interstitial-type O defect near the boundary of non-crystalline ZrO2 on non-crystalline Al2O3 (amorphous Al2O3 side of interface 1, depth 1.5 Å, bound to 1 Al and 3 Zr in the +2 charge state, 3 Al and 1 Zr in the -2 state) was studied in HSE (remark: one site in one model; includes a wider rearrangement of the stack; not converged with the cell's size; this method missed its lab check), where its effective electron correlation energy, U_eff, of the defect in charge state -1 equals -1.82 eV.